Relaxed structures from a DFT study of a C vacancy near the interface of SiO2 on the polar faces of 4H-SiC (model 3)

They can include metastable forms and reference structures, such as a clean host or a free molecule. Learned potentials proposed many of the starting structures, and made any amorphous part.

A periodic cell (C181H16O124Si238, charge -1, net moment 1 μB), relaxed in HSE06:
559
Lattice="10.6704 11.089 0 -11.524 11.089 0 -0.2774 0.1456 26.3739" pbc="T T T"
C 4.126 4.481 0.628
C 3.288 7.465 0.615
C 3.703 15.576 0.608
C 2.855 18.57 0.592
C -0.956 3.004 0.749
C -5.581 9.642 0.683
C 5.517 9.621 0.71
C -3.48 11.869 0.668
C 7.613 11.865 0.693
C -6.489 12.607 0.71
C 4.613 12.599 0.714
C 1.542 13.259 0.75
C -1.382 14.091 0.727
C -4.384 14.843 0.687
C 6.719 14.844 0.685
C 0.737 16.302 0.748
C 1.963 2.174 0.761
C 1.173 5.211 0.782
C -1.785 5.957 0.808
C -4.773 6.703 0.766
C 6.318 6.695 0.783
C 0.347 8.159 0.808
C -2.572 8.968 0.821
C 8.522 8.971 0.822
C -8.68 10.405 0.837
C 2.422 10.396 0.841
C -11.48 11.135 0.762
C -0.378 11.131 0.751
C -2.219 17.049 0.791
C -0.085 19.255 0.798
Si 3.297 13.829 1.243
Si -2.237 4.233 1.337
Si 2.886 5.727 1.31
Si -6.076 7.936 1.304
Si 5.021 7.916 1.344
Si -6.906 10.879 1.29
Si 4.196 10.868 1.3
Si -1.741 12.344 1.278
Si 9.353 12.345 1.295
Si -4.778 13.104 1.315
Si 6.319 13.106 1.324
Si -7.806 13.828 1.256
Si 0.311 14.576 1.338
Si -2.665 15.321 1.321
Si -5.669 16.057 1.327
Si 5.431 16.063 1.309
Si 2.447 16.823 1.27
Si 0.738 3.488 1.364
Si -0.09 6.445 1.393
Si -3.055 7.194 1.359
Si 2.042 8.644 1.393
Si -0.855 9.434 1.417
Si -3.909 10.174 1.367
Si 7.185 10.168 1.389
Si -0.524 17.538 1.372
Si -3.487 18.285 1.356
Si 1.609 19.743 1.381
Si -1.287 20.526 1.42
Si -9.891 11.626 1.634
Si 1.209 11.622 1.627
C 0.758 3.489 3.25
C -2.233 4.227 3.227
C 2.917 5.718 3.225
C -3.068 7.205 3.238
C -6.079 7.933 3.197
C 5.021 7.909 3.244
C -3.919 10.149 3.234
C -6.923 10.878 3.199
C 4.178 10.869 3.211
C -1.782 12.353 3.196
C 9.311 12.356 3.213
C -4.783 13.093 3.194
C 6.309 13.101 3.209
C -7.797 13.839 3.171
C 3.307 13.838 3.167
C 0.335 14.576 3.225
C -2.652 15.313 3.206
C -5.645 16.046 3.208
C 5.441 16.06 3.197
C 2.467 16.811 3.177
C -3.497 18.299 3.232
C -0.08 6.449 3.271
C 2.055 8.652 3.276
C -0.907 9.415 3.29
C 7.175 10.15 3.256
C -0.515 17.542 3.25
C 1.62 19.748 3.263
C -1.339 20.507 3.292
C -9.902 11.624 3.422
C 1.199 11.62 3.415
Si -3.512 5.466 3.843
Si -4.364 8.422 3.848
Si -5.214 11.371 3.841
Si -3.074 13.588 3.832
Si 8.021 13.589 3.848
Si -6.077 14.323 3.824
Si 5.018 14.336 3.824
Si 2.043 15.081 3.827
Si -3.926 16.553 3.837
Si 4.165 17.297 3.831
Si 0.319 1.785 3.921
Si 2.471 3.99 3.854
Si -0.521 4.727 3.876
Si 4.629 6.17 3.912
Si 1.632 6.93 3.898
Si -1.357 7.686 3.889
Si 6.734 8.417 3.871
Si 3.757 9.148 3.887
Si -7.347 9.161 3.862
Si -2.207 10.642 3.872
Si 8.887 10.643 3.886
Si 5.883 11.375 3.859
Si -8.171 12.131 3.896
Si 2.928 12.124 3.891
Si -0.105 12.872 3.905
Si -0.943 15.815 3.853
Si 1.191 18.026 3.87
Si -1.791 18.776 3.886
Si 0.781 9.873 3.954
Si 0.348 20.968 3.953
C 2.474 3.991 5.75
C -3.512 5.467 5.736
C -4.367 8.414 5.738
C -5.214 11.351 5.724
C 5.881 11.375 5.748
C -3.078 13.592 5.724
C 8.016 13.595 5.742
C -6.072 14.291 5.694
C 5.024 14.338 5.72
C 2.05 15.081 5.727
C -0.918 15.821 5.736
C -3.884 16.561 5.702
C 4.167 17.3 5.724
C 0.326 1.784 5.796
C -0.516 4.734 5.765
C 1.641 6.935 5.784
C -1.364 7.687 5.775
C 6.732 8.417 5.757
C 3.757 9.147 5.775
C -7.353 9.165 5.752
C 0.773 9.89 5.823
C -2.22 10.638 5.759
C 8.874 10.643 5.773
C -8.19 12.128 5.778
C 2.913 12.122 5.774
C -0.096 12.869 5.78
C 1.194 18.036 5.758
C -1.795 18.782 5.772
C 0.34 20.986 5.822
C 4.673 6.134 5.854
Si -4.797 13.076 6.33
Si -2.623 15.331 6.336
Si 5.445 16.067 6.348
Si 0.769 3.51 6.398
Si -2.226 4.238 6.362
Si 2.925 5.698 6.421
Si -0.078 6.457 6.4
Si -3.08 7.192 6.367
Si -6.077 7.931 6.366
Si 5.038 7.901 6.413
Si 2.054 8.658 6.425
Si -0.945 9.409 6.413
Si -3.933 10.135 6.364
Si 7.162 10.138 6.381
Si -6.92 10.886 6.378
Si 4.181 10.878 6.393
Si -9.906 11.639 6.411
Si 1.192 11.635 6.405
Si -1.805 12.369 6.373
Si 9.292 12.368 6.391
Si 6.302 13.104 6.354
Si -7.765 13.859 6.381
Si 3.324 13.855 6.368
Si 0.346 14.597 6.378
Si 2.467 16.805 6.369
Si -0.513 17.549 6.382
Si -3.507 18.275 6.378
Si 1.62 19.754 6.407
Si -1.375 20.499 6.418
Si -5.477 15.914 6.487
C -2.226 4.249 8.241
C -3.085 7.203 8.248
C -3.939 10.137 8.247
C -1.809 12.371 8.242
C -4.815 13.084 8.198
C 6.293 13.11 8.234
C 3.307 13.864 8.247
C -2.635 15.35 8.204
C 5.435 16.075 8.232
C 0.759 3.518 8.283
C 2.864 5.734 8.294
C -0.095 6.478 8.286
C -6.088 7.934 8.252
C 4.996 7.956 8.285
C 2.031 8.68 8.31
C -0.953 9.422 8.3
C 7.154 10.144 8.264
C -6.94 10.89 8.255
C 4.161 10.899 8.271
C -9.922 11.647 8.3
C 1.178 11.646 8.296
C 9.288 12.372 8.263
C -7.794 13.876 8.256
C 0.337 14.603 8.264
C 2.456 16.815 8.258
C -0.515 17.57 8.268
C -3.518 18.3 8.254
C 1.608 19.765 8.293
C -1.38 20.515 8.303
Si -4.471 14.933 8.571
Si -3.942 3.755 8.832
Si -3.524 11.882 8.837
Si -6.529 12.636 8.848
Si -1.392 14.102 8.85
Si 2.047 2.294 8.92
Si -0.95 3.006 8.877
Si 4.184 4.539 8.947
Si 1.179 5.244 8.927
Si -1.8 5.983 8.88
Si -4.791 6.715 8.859
Si 6.26 6.683 8.901
Si 3.302 7.442 8.937
Si 0.327 8.2 8.949
Si -2.656 8.919 8.912
Si -5.655 9.663 8.87
Si 5.442 9.662 8.896
Si -8.643 10.406 8.908
Si 2.456 10.406 8.92
Si 10.562 11.149 8.93
Si -0.54 11.153 8.921
Si 7.58 11.872 8.863
Si 4.574 12.63 8.87
Si 1.61 13.376 8.911
Si 3.723 15.581 8.88
Si 0.749 16.331 8.899
Si -2.235 17.077 8.856
Si 2.877 18.53 8.912
Si -0.101 19.289 8.936
Si -3.088 20 8.919
C -4.431 14.909 10.543
C -3.943 3.763 10.694
C -4.788 6.724 10.734
C -3.535 11.879 10.704
C 7.568 11.868 10.733
C -6.554 12.636 10.729
C -1.398 14.097 10.724
C -2.216 17.096 10.739
C -0.122 0.074 10.839
C 2.032 2.296 10.827
C -0.957 3.001 10.755
C 4.094 4.501 10.836
C 1.155 5.254 10.824
C -1.79 5.995 10.763
C 6.305 6.757 10.781
C 3.287 7.443 10.848
C -2.651 8.917 10.823
C -5.664 9.66 10.754
C 5.432 9.669 10.778
C -8.651 10.414 10.801
C 2.446 10.417 10.814
C -0.552 11.167 10.83
C 4.557 12.636 10.753
C 1.606 13.389 10.818
C 3.709 15.587 10.771
C 0.74 16.341 10.797
C 2.864 18.53 10.82
C -3.075 20.007 10.831
C 0.326 8.222 10.868
C -0.097 19.309 10.855
Si -4.827 13.16 11.193
Si -2.693 15.361 11.225
Si -2.224 4.257 11.303
Si -5.232 4.995 11.291
Si 6.286 13.119 11.275
Si -5.687 16.106 11.267
Si 0.731 3.526 11.411
Si -3.085 7.172 11.424
Si -6.082 7.93 11.372
Si 5.012 7.941 11.401
Si 7.146 10.147 11.383
Si -3.954 10.16 11.36
Si -6.935 10.909 11.368
Si 4.162 10.905 11.393
Si -9.926 11.658 11.431
Si 1.168 11.661 11.428
Si -1.875 12.4 11.398
Si 9.231 12.391 11.423
Si 0.289 14.618 11.387
Si -0.528 17.578 11.442
Si -3.513 18.265 11.43
Si 2.845 5.715 11.498
Si -0.1 6.492 11.465
Si -9.056 8.708 11.477
Si 2.041 8.708 11.496
Si -0.959 9.453 11.505
Si -7.783 13.879 11.471
Si 3.321 13.88 11.459
Si 2.434 16.801 11.459
Si -1.383 20.536 11.505
C -4.819 13.124 13.014
C -2.197 4.272 13.126
C -5.252 5.004 13.105
C 6.278 13.101 13.084
C -2.644 15.363 13.061
C -5.68 16.095 13.093
C -6.079 7.898 13.245
C -3.968 10.133 13.234
C 0.7 3.534 13.293
C -3.082 7.125 13.349
C 5.014 7.901 13.274
C 7.133 10.124 13.258
C -6.914 10.904 13.252
C 4.181 10.901 13.279
C -9.926 11.693 13.315
C 1.167 11.698 13.311
C -1.929 12.412 13.323
C 9.173 12.406 13.349
C 0.263 14.626 13.268
C -0.075 6.509 13.385
C -9.024 8.74 13.411
C 2.069 8.743 13.436
C 3.355 13.889 13.439
C 2.427 16.782 13.419
C -0.499 17.593 13.363
C -3.5 18.21 13.358
C 2.848 5.698 13.458
C -0.956 9.482 13.466
C -7.736 13.882 13.452
C -1.376 20.564 13.467
Si -5.205 11.461 13.718
Si 0.23 1.811 13.833
Si -2.826 2.673 13.845
Si -4.368 8.375 13.817
Si 6.733 8.363 13.832
Si 5.891 11.437 13.767
Si -0.206 12.905 13.816
Si -3.258 13.768 13.797
Si -5.881 14.41 13.848
Si -1.041 15.866 13.844
Si -4.001 16.367 13.841
Si 4.195 17.246 13.843
Si -0.591 4.779 13.884
Si -3.572 5.283 13.861
Si 4.627 6.151 13.853
Si -7.249 9.182 13.936
Si -8.17 12.127 13.909
Si 2.92 12.132 13.91
Si 5.21 14.408 13.871
Si 2.382 3.928 14.039
Si 1.636 7.019 14.046
Si -1.398 7.705 14.003
Si 3.846 9.179 13.968
Si -2.334 10.687 13.97
Si 8.771 10.675 13.987
Si 1.943 15.022 14.017
Si 1.213 18.103 14.014
Si -1.816 18.787 14.001
Si -10.299 10.009 14.054
Si 0.791 10.016 14.058
C -3.948 3.75 15.085
C -4.362 14.825 15.056
O -5.071 11.703 15.333
O 0.081 1.875 15.445
O -4.399 8.276 15.443
O 6.028 11.662 15.383
O -0.355 12.974 15.428
O -0.889 4.852 15.518
O 4.867 5.94 15.464
O -6.252 5.957 15.456
H -1.425 7.68 15.485
O 6.708 8.269 15.459
O -8.109 11.932 15.531
O 2.975 11.952 15.535
O -1.355 15.934 15.481
H -1.817 18.759 15.484
O -6.88 9.16 15.568
O 4.226 9.159 15.601
O -2.656 10.706 15.605
O 8.458 10.685 15.623
O 1.6 14.745 15.649
O 2.039 3.643 15.672
O 1.742 7.226 15.688
O -10.093 10.254 15.702
O 0.989 10.273 15.705
O 1.341 18.311 15.652
H -4.351 14.809 16.14
H -3.944 3.745 16.17
Si -4.007 11.139 16.407
Si 7.113 11.106 16.441
Si 1.003 2.654 16.508
Si -5.558 8.766 16.457
Si 5.553 8.752 16.48
Si 0.563 13.76 16.49
Si -9.137 11.264 16.581
Si 1.944 11.283 16.584
Si 4.274 17.158 17.049
Si -0.58 4.894 17.101
Si 4.718 6.052 17.056
Si -1.033 15.996 17.062
Si 1.861 6.769 17.233
O -4.824 9.988 17.228
Si 1.425 17.864 17.202
O 6.301 9.957 17.268
O -9.83 12.543 17.324
O 1.252 12.567 17.318
O -3.639 12.311 17.438
O -0.007 3.434 17.503
O 0.6 5.868 17.516
O 3.183 5.895 17.473
O 5.225 7.535 17.491
O -5.89 7.555 17.476
O 7.496 12.282 17.463
O -0.447 14.545 17.478
O 0.145 16.982 17.454
O 2.74 16.987 17.467
O -8.389 10.543 17.806
O 2.682 10.556 17.811
O -6.018 15.951 17.793
O 5.066 15.971 17.785
O -1.765 5.506 18.027
O -2.202 16.6 18.016
O 1.828 7.849 18.438
O 1.39 18.944 18.407
Si -3.923 12.753 18.941
Si 7.179 12.761 18.948
O -4.476 14.269 19.014
O 6.6 14.267 18.97
Si -5.788 15.195 19.198
Si 5.294 15.195 19.179
Si -1.465 6.273 19.45
O -0.581 7.648 19.447
Si -8.508 10.536 19.418
Si 2.568 10.544 19.423
Si -1.902 17.371 19.437
O -1.007 18.74 19.432
O -7.043 14.269 19.632
O 4.039 14.267 19.61
Si 0.918 8.218 19.737
O -4.999 11.775 19.668
O 6.109 11.78 19.68
Si 0.492 19.31 19.716
O -9.926 9.83 19.839
O -2.524 12.649 19.751
O 8.565 12.713 19.785
O -7.253 9.619 19.904
O 3.826 9.636 19.912
O 1.157 9.829 19.851
O -2.915 6.684 20.012
O -3.351 17.8 19.985
O -8.445 12.03 20.061
O 2.626 12.04 20.059
O -5.103 5.21 20.322
O -5.525 16.317 20.327
O -0.681 5.172 20.36
O -1.134 16.278 20.37
O -5.215 7.857 20.522
O 5.868 7.881 20.497
Si 3.417 13.281 20.746
Si -4.318 6.541 20.787
Si -7.665 13.273 20.759
Si -4.749 17.662 20.768
Si -6.312 8.937 21.028
Si 4.772 8.948 21.029
O 1.368 7.627 21.19
O 0.946 18.715 21.165
Si -5.235 11.693 21.279
Si 5.852 11.701 21.288
Si -2.446 12.726 21.357
Si 8.623 12.786 21.392
O -5.5 10.162 21.727
O 5.582 10.171 21.735
O -6.484 12.633 21.665
O 4.596 12.641 21.654
O 2.501 14.158 21.738
O -1.67 3.188 21.834
Si -0.73 4.494 21.822
O -8.586 14.143 21.755
O -2.028 14.207 21.783
Si -1.163 15.558 21.813
O 3.816 8.143 22.042
O -7.281 8.153 22.042
O -1.404 11.672 21.986
O 9.686 11.751 22.017
O -3.906 12.32 21.954
O 7.169 12.34 21.976
O 2.806 5.702 22.103
O 2.389 16.805 22.096
Si 2.483 7.278 22.312
O -4.405 17.5 22.344
Si 2.054 18.379 22.299
O 0.709 4.142 22.431
O -3.982 6.343 22.362
O 0.286 15.265 22.433
Si 2.308 4.255 22.628
Si 1.886 15.36 22.619
O -1.438 5.564 22.783
O -1.928 16.549 22.807
O -2.293 9.571 23.277
O 8.748 9.651 23.282
Si -2.841 5.957 23.43
Si -1.579 11.016 23.445
Si -3.291 17.087 23.427
Si 9.498 11.074 23.465
O 2.049 7.582 23.879
O 1.607 18.697 23.86
O -11.226 11.05 24.13
O -0.112 11.037 24.119
O 2.701 4.184 24.212
O 2.302 15.28 24.197
O -2.48 7.229 24.334
O -2.811 18.371 24.263
Si -3.021 8.715 24.441
O -2.508 11.859 24.447
Si -3.437 19.821 24.437
O -3.295 4.835 24.471
O -4.629 8.662 24.524
O 8.595 11.934 24.481
O -3.857 16.073 24.517
O 6.485 8.586 24.562
O -6.275 15.132 24.644
O 4.87 15.243 24.617
O -7.123 9.112 24.696
O 3.994 9.069 24.714
O -5.162 11.139 24.687
O 5.98 11.057 24.699
O -4.297 13.546 24.666
O 6.656 13.477 24.693
O 4.094 6.367 24.781
O 3.653 17.496 24.767
Si 3.912 4.788 25.134
Si -7.918 7.735 25.059
Si 3.195 7.698 25.079
Si 3.5 15.913 25.115
Si 5.411 9.633 25.234
Si -5.707 9.694 25.204
Si -3.923 12.084 25.193
Si 7.162 12.06 25.22
Si 6.337 14.944 25.207
Si -4.777 14.96 25.215
Si -10.7 11.485 25.584
Si 0.41 11.471 25.576
O 1.367 1.964 25.735
O 0.957 13.039 25.724
O -2.52 9.385 25.811
O 8.567 9.411 25.812
O 1.756 10.536 25.806
O -9.352 10.551 25.804
H -1.195 3.173 26.026
H -5.03 6.851 26.046
H -6.768 12.738 25.986
H 4.345 12.722 25.99
H -1.623 14.257 26.004
H 0.404 16.443 26.024
H 0.859 5.354 26.058
H -2.025 6.12 26.093
H 6.048 6.844 26.064
H 0.072 8.312 26.086
H -2.466 17.219 26.076
H -0.366 19.418 26.076
